diffusive transport of scandium in the bulk of aluminum
functional: PBEsol
remark: the same calculation in r2SCAN missed its lab check
energy of the substitutional Sc above the most stable state of Sc there: 0.00 eV
energy of the pair of substitutional Sc and a vacancy on Al sites above the most stable state of Sc there: 0.69 eV